crystal & symmetry & case & theory & remark & result \\
\hline
Si–Si cleavage step in silicon wet etching by aqueous OH⁻ with N(CH$_{3}$)$_{4}$⁺ (cluster model SiH$_{2}$(SiH$_{3}$)-SiH$_{3}$) & - & 3 further explicit waters, etchant at 1 mol/L, its parts already together, associative path & PBE0-D3(BJ)/SMD//B3LYP-D4 & this method missed its lab check & Gibbs energy of the reactant complex relative to the separated reactants (25 °C) 28.4 kJ/mol; Gibbs energy of the first transition state relative to the separated reactants (Si-O forms, 25 °C) 50.2 kJ/mol; Gibbs energy of the first intermediate relative to the separated reactants (adduct, 25 °C) 30.5 kJ/mol; Gibbs energy of the second intermediate relative to the separated reactants (with the bond broken and a new group on the center, 25 °C) 38.7 kJ/mol; Gibbs energy of the product complex relative to the separated reactants (25 °C) -51.0 kJ/mol \\
adsorbate-free Al (111) facet & - & O atom (bonded to 2 O, and to Al of the surface) of intact adsorbed O3, coverage 0.91 per nm² & PBEsol ΔSCF on r2SCAN+rVV10 geometries & not checked against measurements; at best metastable, as a reacted form is lower & core-level O 1s binding-energy shift (relative to O bonded to 2 O in gaseous O3, after adding the adsorbate-free surface's work function) -9.65 eV \\
(111)-oriented rocksalt-TiN/fcc-Rh heterointerface with Ti termination on the TiN side & - & listed from the bottom up, matched at 7:9 surface cells, strained by up to 0.9%, each crystal's close-packed rows turned from the last one's by 19° & r2SCAN & this method missed its lab check; an idealized interface & work of adhesion (between the lower TiN and the upper Rh) 5.55 J/m² \\
F⁺ fragment ion production via e⁻ + TeF$_{6}$ → TeF$_{5}$ + F⁺ + 2e⁻ in the gas phase & - & - & B2GP-PLYP-D3(BJ)//ωB97X-D3(BJ) & not checked against measurements & thermochemical threshold energy at 0 K 21.59 eV \\
the reaction CH3C* → CH3* + C* on Sc/Si-terminated ScSi(010) (axes c < a < b) & - & - & rev-vdW-DF2 & - & C-C distance in the transition state (breaking bond) 2.22 Å; magnitude of the transition state's imaginary frequency (rigid slab) 432 cm-1; net Bader charge on the adsorbate in the transition state -2.20 e; zero-point correction to the forward barrier -0.11 eV \\
Si(100)-(2×1), with one H on each dimer atom & - & MoO2Cl2 adsorbed on a full inhibitor layer of butylphosphonic acid (bound by BuPO3H2 + H* → PC4H10O3* + H2; 5.1 per nm²), 1.18 nm² cell & r2SCAN+rVV10 & - & shortest distance from the molecule's Mo to an inhibitor's H 3.12 Å; height of the precursor's Mo above the undisturbed layer's top heavy atom 1.7 Å \\
an adlayer of atomic C on Mo/N-terminated β-Mo2N(001) & - & 1.08 nm² cell & rev-vdW-DF2 & not checked against measurements; the surface itself rearranges & mean formation energy per adsorbate (6.5 per nm², against CH4(g) and H2(g)) 1.01 eV; mean formation energy per adsorbate (7.4 per nm², against CH4(g) and H2(g)) 1.12 eV \\
TiC & Fm-3m & Pt on C's site, rich limits set by the pure elements or spontaneous vacancies, ignoring other compounds & r2SCAN & not checked against measurements & solution energy (Ti-rich, Pt from bulk Pt) 3.90 eV; solution energy (C-rich, Pt from bulk Pt) 4.70 eV \\
CH$_{3}$NC(CH$_{3}$)NCHO on Cu(111) & - & - & rev-vdW-DF2 & this method missed its lab check & formation energy (against CH4(g), NH3(g), H2O(g) and H2(g)) 4.40 eV \\
gaseous AlF3 & - & - & PBE0-D3(BJ) & - & Al-F distance (centre to ligand) 1.629 Å; intrinsic atomic orbital charge on the central Al 1.81 e; Bader charge on the central Al 2.57 e \\
TiSi$_{2}$ & No. 70 & migration of the Ta interstitial, axes a < b < c & RPBE on r2SCAN geometries & not checked against measurements; a lower, disordered structure isn't counted & migration barrier (along [101]) 1.38 eV; migration barrier (in all three dimensions) 1.56 eV; solution energy at the highest saddle (against bulk Ta) 4.19 eV; energy of the true interstitial above the lowest form, where it takes a host atom's site 0.37 eV; migration barrier as a true interstitial, never resting on a host atom's site 1.20 eV \\
amorphous In-Zn oxide (In:Zn = 1:2) & - & O atom (bonded to 2 In and 2 Zn at 1.91 to 2.36 Å), defect-free, quenched sample 1 & r2SCAN & such values missed their lab check; a learned potential made the glass & quadrupole coupling C_Q of ¹⁷O 2.26 MHz; field-gradient asymmetry η 0.33 \\
amorphous In-Ga-Zn oxide (In:Ga:Zn = 2:1:2) & - & In atom (with a share of the trapped electrons; neighbours O at 2.13, 2.13, 2.27, 2.48 and 2.59 Å; nearest metal Zn at 2.86 Å; 4.5 Å from the defect) at interstitial H (charge -1; as a hydroxyl; nearest metals Zn at 2.4 Å, Ga at 2.5 Å, Ga at 2.6 Å, In at 2.8 Å and Ga at 2.8 Å) & r2SCAN & not checked against measurements; a learned potential made the glass; the structure isn't a minimum in HSE06; it may ionize in a larger cell; metals trap two of the electrons, and in HSE06 such forms are almost never as stable as charge +1; includes a lasting rearrangement of the glass; without the cell's charged background, about 0.2 eV higher per unit of positive charge; with the core hole its sign may differ & initial-state In 1s binding-energy shift (relative to its element's mean in the defect-free film) 0.07 eV; initial-state In 1s binding-energy shift (relative to the same atom without the defect) 0.20 eV \\
Ni–CH$_{3}$N(CH$_{3}$)CH$_{2}$C(CH$_{3}$)O bond cleavage, Ni(CH$_{3}$N(CH$_{3}$)CH$_{2}$C(CH$_{3}$)O)* → Ni* + CH$_{3}$N(CH$_{3}$)CH$_{2}$C(CH$_{3}$)O*, on Ni/Si-terminated NiSi (111) & - & - & rev-vdW-DF2 & this method puts whole depositions too far uphill & reaction energy (each species adsorbed separately) -0.35 eV \\
gas-phase ion-pair formation e⁻ + PdCp → Pd⁺ + Cp⁻ + e⁻ & - & - & r2SCAN-D4//ωB97X-D3(BJ) & not checked against measurements; a structure keeps a stray imaginary mode & thermochemical threshold energy at 0 K 8.76 eV \\
freestanding ZrO$_{2}$ membrane with (001) faces and 8 cation layers, derived from the polar oIII polymorph (Pca2_1) & - & polar axis c, with 2 H2O taken up on each face per 27 Å² cell, faces named by its polarization as cut & LDA on r2SCAN+rVV10 geometries & not checked against measurements; the film left that phase as it relaxed, and what it became depends on the search & excess energy per surface area (mean of both faces, relative to the crystal and free H2O at 0 K) -0.597 J/m²; energy relative to the bulk monoclinic (P21/c) phase and free H2O at 0 K -84.2 meV per cation \\
CoSi & No. 198 & Co vacancy defect (Vac$_{Co}$) & r2SCAN & - & relaxation volume (128-site supercell) -2.5 Å³ \\
otherwise bare InP(001)-(2×4) with surface heterodimers & - & reaction C2H5* → H* + C2H4(g) (β-hydride elimination; the group's β H atom goes to a surface P atom that is bonded to its site) at the two atoms of one dimer (In-C2H5 and bare P), 2.77 nm² cell & transition-state theory on rev-vdW-DF2//r2SCAN+rVV10 & not checked against measurements & log10 of the rate constant of crossing the barrier in s⁻¹ (400 °C) 5.4; log10 of the rate constant of crossing the barrier in s⁻¹ (550 °C) 6.6; log10 of the rate constant of crossing the barrier in s⁻¹ (700 °C) 7.5 \\
gallium zinc oxide (amorphous, 2 Ga per 1 Zn) & - & O atom (bonded to 2 Ga and 1 Zn; 3.94 Å from the defect) at an O vacancy holding one H (charge -1; as H on metal; the missing O was bonded to 3 Ga; nearest metals Ga at 1.4 Å, Ga at 1.6 Å, Ga at 2.2 Å, Ga at 3.4 Å and Zn at 3.4 Å) & r2SCAN & not checked against measurements; a learned potential made the glass; metals trap two of the electrons, and in HSE06 such forms are almost never as stable as charge +1; without the cell's charged background, about 0.2 eV higher per unit of positive charge; with the core hole its sign may differ & initial-state O 1s binding-energy shift (relative to its element's mean in the defect-free film) -0.66 eV; initial-state O 1s binding-energy shift (relative to the same atom without the defect) -0.23 eV \\
CH$_{3}$-capped (101) facet of SiO$_{2}$ in the α-cristobalite phase with 4.9 Si–CH$_{3}$ bonds per nm² & - & surface Si atom (bonded to 3 O, and to O of the adsorbate; 2.3 Å below the adsorbate-free surface's top heavy atom) beside reacted atomic O (turned into CH3O (with CH3 from the slab, on Si)), coverage 0.61 per nm² & r2SCAN+rVV10 & other products may be lower & shortest bond length Si-O 1.61 Å; longest bond length Si-O 1.62 Å; bond length Si-O (to the adsorbate) 1.63 Å \\
amorphous phase of In-Ga-Zn-O with 2:1:1 cation stoichiometry & - & O atom (neighbours Ga at 1.85 Å (which has 4 O), Zn at 1.95 Å (4 O), Zn at 2.05 Å (5 O), Zn at 2.07 Å (4 O); 2.57 Å from the defect) at interstitial H (charge -1; as H on metal; nearest metals Zn at 1.7 Å, Zn at 1.8 Å, In at 2.1 Å, In at 3.1 Å and In at 3.3 Å) & r2SCAN & not checked against measurements; a learned potential made the glass; usually not the lowest form at this charge; without the cell's charged background, about 0.2 eV higher per unit of positive charge; with the core hole its sign may differ & initial-state O 1s binding-energy shift (relative to its element's mean in the defect-free film) 0.10 eV; initial-state O 1s binding-energy shift (relative to the same atom without the defect) -0.43 eV \\
dissociation of adsorbed AlH$_{3}$Cl into adsorbed AlH$_{3}$ and Cl on W(110) & - & - & RPBE//rev-vdW-DF2 & this method puts whole depositions too far uphill & reaction energy (each species adsorbed separately) 0.26 eV \\
decomposition of the NH adsorbate to H and N adatoms on silicon-terminated TaSi$_{2}$(10-12) & - & - & rev-vdW-DF2 & not checked against measurements; the surface itself rearranges & reaction energy (each species adsorbed separately) 0.22 eV \\
wurtzite-structure AlN containing 4.17 at.% magnesium and 4.17 at.% tin relative to total cations & - & stress-free, one quasi-random Al44Mg2Sn2N48 cell, single domain & PBEsol & the same calculation in r2SCAN+rVV10 missed its lab check & piezoelectric constant d33 6.5 pm/V; piezoelectric constant d31 -2.7 pm/V; piezoelectric constant d15 -3.5 pm/V; piezoelectric constant d33,f of a clamped film (along c) 4.77 pm/V \\
reaction Ru(dmbd)(CO)3(g) + 3 CH3OH(g) → Ru(s) + dmbd(g) + 3/2 CO2(g) + 3 HCHO(g) + 3/2 CH4(g) & - & dmbd: 2,3-dimethylbutadiene & ωB97M(2) with measured sublimation enthalpies & the same calculation in ωB97M-V missed its lab check & reaction enthalpy at 298 K 1.34 eV \\
gas-phase dissociation CuH(hfac) → CuH + hfac & - & hfac: hexafluoroacetylacetonato & r2SCAN-D4//ωB97X-D3(BJ) & not checked against measurements & bond dissociation energy at 0 K 3.13 eV \\
amorphous-phase Al$_{2}$SiO$_{5}$ & - & one H2O molecule, at one cell's lowest site, centred 2.09 Å from the nearest atom of the undisturbed glass, closest contact H to O 1.47 Å, at rest & r2SCAN+rVV10 & a learned potential made the glass; bonds of the glass change; for the intact gas, which may also react with the glass & harmonic wavenumber of the guest with the glass held still (highest mode) 3180 cm-1; harmonic wavenumber of the guest with the glass held still (2nd highest mode) 2870 cm-1; harmonic wavenumber of the guest with the glass held still (3rd highest mode) 1650 cm-1; harmonic wavenumber of the guest with the glass held still (4th highest mode) 950 cm-1; harmonic wavenumber of the guest with the glass held still (5th highest mode) 920 cm-1; harmonic wavenumber of the guest with the glass held still (6th highest mode) 740 cm-1 \\
imidazole adsorbed on Si0.5Ge0.5(100)-(2×1), with one H on each dimer atom & - & coverage 0.82 per nm², intact & r2SCAN+rVV10 & one random arrangement of the alloy & deformation energy of the surface 0.01 eV; deformation energy of the adsorbate 0.00 eV; interaction energy of the deformed adsorbate and surface -0.34 eV; nonlocal dispersion term of the adsorption energy -0.20 eV \\
wurtzite AlN & - & interstitial C (C$_{i}$), charge 0, spin 1, about Cs symmetry & r2SCAN on HSE06 geometries & the ground state is unsure & net spin on all the Al atoms 0.30 electrons; net spin on all the C atoms 0.80 electrons; net spin on all the N atoms 0.90 electrons \\
V_Ga–H complex near the a-SiO$_{2}$/a-InGaZnO$_{4}$ interface & - & 2.6 Å into the amorphous InGaZnO4 from interface 1 & r2SCAN & one site in one model; shallow levels aren't counted; includes a wider rearrangement of the stack & stable charge with the Fermi level at the VBM of amorphous InGaZnO4 2 e; stable charge with the Fermi level at the CBM of amorphous InGaZnO4 -2 e \\
nitrogen-on-oxygen substitutional defect in amorphous indium-gallium-zinc oxide (In:Ga:Zn molar ratio of 4:2:3) & - & at an O site originally bonded to Ga at 1.89 Å, Ga at 1.92 Å, In at 2.29 Å, In at 2.30 Å & HSE06 & a learned potential made the glass; not checked against measurements, and a related check on crystals missed; a single hole may be bound too weakly; one site in one model & transition level below conduction band (+1/0) 0.53 eV; transition level below conduction band (0/-1) 0.91 eV; transition level above valence band (+1/0) 1.71 eV; transition level above valence band (0/-1) 1.33 eV \\
the reaction Nb(CH3)3Cl2* → Nb(CH3)3Cl* + Cl* on Si-terminated NbSi2(10-12) & - & - & harmonic transition-state theory on rev-vdW-DF2 & this method missed its lab check on barriers; the barrier may be too low, as DFT didn't follow the whole path & log10 of the forward rate constant in s⁻¹ (200 °C) 10.9; log10 of the forward rate constant in s⁻¹ (300 °C) 11.4; log10 of the forward rate constant in s⁻¹ (400 °C) 11.7; log10 of the backward rate constant in s⁻¹ (300 °C, per site at unit coverages) 4.6; log10 of the reaction probability per collision from the gas (300 °C) 0.0 \\